LaMn3O4 (space group Pm-3n); DFT (r2SCAN); ρ 6.032 g/cm3; mean nearest-neighbour (NN) spacing 2.134 Å; lattice constant a 5.872 Å; mean Mn-site bond distance (CN = 4) 2.076 Å
SrOsFeSe6 (space group No. 162); DFT-PBEsol (remark: not the ground state); ρ 6.798 g/cm3; mean nearest-neighbour (NN) spacing 2.488 Å; lattice constant a 6.547 Å; c lattice constant 10.63 Å; mean Se-site bond distance (CN = 2) 2.417 Å